Computed values

Task: estimate the HSE06 hybrid DFT result for interstitial H near the interface of SiO2 on Si(001) under 1.5% biaxial compression (8.3 Å into the Si from interface 1, bonded to 2 Si at charge +1, bonded to 1 Si at charge -1) (remark: one site in one model; this method missed its lab check).
Answer: transition level above valence band of Si (+1/-1) 0.66 eV, transition level below conduction band of Si (+1/-1) 0.28 eV, transition level above valence band of amorphous SiO2 (+1/-1) 4.19 eV and transition level below conduction band of amorphous SiO2 (+1/-1) 3.29 eV